DFT results

## B1 Sb1 Sc3 (space group Pm-3m, #221)
DFT-r2SCAN results
real part of the dielectric function at 633 nm: 2.9
imaginary part of the dielectric function at 633 nm: 17